We ran DFT-PBE on zinc-blende CdS [F-43m] (remark: doubtful) and found that its static permittivity is 10.3. Experimentally, CdS (P63mc) has a static permittivity of 9.3.